r2SCAN-D4/SMD//B3LYP-D4 with no outer waters and a literature proton hydration energy gives [Pt(C2H3N3)(H2O)3]2+ = [Pt(C2H3N3)(OH)(H2O)2]+ + H+ (aqueous) (ligand, in any protonation state: 1,2,4-triazole) (remark: the same calculation in ωB97M-V/SMD missed its lab check; the method's mean absolute error on like measurements is 4.0 log units) a pKa value at 25 °C of -1.9. r2SCAN on HSE06 geometries gives Ag incorporated on the In sublattice (AgIn) in bixbyite indium(III) oxide (charge -1, spin 1/2, on the In site with 6 O at a mean 2.19 Å, about C2 symmetry, nucleus: In with 6 O at 2.13 to 2.25 Å, 3.43 Å from the atom with the most spin, mean of 2 alike) a ¹¹⁵In nuclear quadrupole coupling constant of 154 MHz and a N↑ − N↓ in the atom's Voronoi cell of -0.001 electrons. RPBE predicts that cobalt cluster (n = 5) on a bare RuAl(110) substrate (unreacted with the surface) (remark: the same calculation in r2SCAN+rVV10 missed its lab check) has an E_upright/heaped − E_flat of 0.59 eV. r2SCAN+rVV10 on rev-vdW-DF2 geometries predicts that an ordered monolayer of the phosphonic acid C10H6F17O3P (R-PO(OH)2 → RPO3H* + H*, R = 1H,1H,2H,2H-perfluorodecyl, H* on a surface anion) on adsorbate-free rutile-type GeO2(110) (2.8 molecules per nm², 1 per cell) (remark: not checked against measurements; sensitive to the slab's thickness) has a grafting energy per molecule from the vapour onto the ungrafted surface (favourable when negative) of -4.20 eV. r²SCAN gives an In atom (bonded to 4 O; to 5 O without the defect; 2.61 Å from the defect) at interstitial H (charge +1; as a hydroxyl; nearest metals In at 2.6 Å, In at 2.7 Å, Ga at 2.7 Å, In at 2.8 Å and In at 3.0 Å) in In-Ga-Zn oxide (amorphous, 2:1:2 metal atomic ratio) (remark: such values missed their lab check, which had only other elements; a learned potential made the glass; the sign means little, as η is near 1) a C_Q (e²qQ/h) of ¹¹⁵In of 181 MHz and an asymmetry η_Q of the quadrupole coupling tensor of 0.99. vdW-DF-cx predicts that the bcc W(110) / one sheet of h-BN / bcc W(110) junction (listed from the bottom up, matched at 7:9:7 surface cells, strained by up to 1.6%, each crystal's close-packed rows turned from the last one's by 6° then 6°, taking the sheet's zigzag rows) (remark: the same calculation in r2SCAN missed its lab check; an idealized interface; a layer is distorted or partly rebuilt) has a work of adhesion (between the lower W and the h-BN) of 1.46 J/m². r2SCAN on r2SCAN+rVV10 geometries gives a Ti atom (bonded to 4 Cl, and to Ge of the surface) of intact adsorbed TiCl4 on bare Ge(100), with buckled dimers (p(2×2)) (coverage 0.78 per nm²) a Bader charge on Ti in the ground state of 1.83 e. r2SCAN+rVV10 predicts that the band of the C-H stretch of CH3 bonded to N (the higher in wavenumber of 2 such; 2 modes per cell) at the reacting site before the step NMe2* + H* → HNMe2 (earlier: HNMe2 dissociates at a bond to H) on bare Ru(0001) surface (1.0 nm² cell) (remark: not checked against measurements) has an IR intensity per cell with the field normal to the surface of 51 km/mol.